According to HSE06, HfSnGeSiO8 (Pmmm) (remark: doubtful: it includes the strain energy of another functional's geometry) has an E_mix (ref. HfGe₂SiO₈ and HfSn₂SiO₈, both Pmmm) of 36.64 meV/atom.